First-principles data

r2SCAN+rVV10 gives an antipolar o-Hf0.5Zr0.5O2 (100) film (Pbca, freestanding, 6 cation layers thick) (indexed with a = 10.0 Å, b = 5.2 Å, c = 5.1 Å, alternating Hf/Zr layers, coverage of 2 NH3 per 27 Å² surface cell on each side) (remark: not checked against measurements) a surface energy (mean of both faces, relative to the crystal and free NH3 at 0 K) of 0.52 J m⁻², a relative energy ΔE taking the bulk m-phase (P21/c) and isolated NH3 at 0 K as zero of 166.2 meV per cation and a bulk energy of the parent phase with respect to monoclinic P21/c bulk of 21.6 meV per cation.